Sc8CS4 [R-3m] was studied in GGA-PBEsol, where its formation enthalpy equals -1.4 eV per atom. Hf4TeSe3 [C2] was studied in optB88-vdW (remark: doubtful: it includes the strain energy of another functional's geometry), where its formation enthalpy equals -1.0 eV per atom. Within HSE, double perovskite La2ZnPtO6 (remark: doubtful: it includes the strain energy of another functional's geometry) is found to have a formation enthalpy of -2.4 eV per atom. Within r²SCAN, the cesium rubidium strontium antimonide Cs3RbSr4Sb4 [I4mm] is found to have a formation enthalpy of -1.0 eV per atom. Within r²SCAN, HfTi2PtAu2Al3 [Amm2] is found to have a formation enthalpy of -0.8 eV per atom. the barium copper antimonide BaCu2Sb2 [P4/nmm] was studied in HSE (remark: doubtful: it includes the strain energy of another functional's geometry), where its formation enthalpy equals -0.6 eV per atom. Within BEEF-vdW, the Fe-Co-Ni-Pd compound FeCo4NiPd2 [Cm] (remark: doubtful: it includes the strain energy of another functional's geometry) is found to have a formation enthalpy of 0.1 eV per atom. the Mg-Sc-Zr compound MgScZr [P4/nmm] was studied in r2SCAN+rVV10 (remark: doubtful: it includes the strain energy of another functional's geometry), where its formation enthalpy equals 0.0 eV per atom.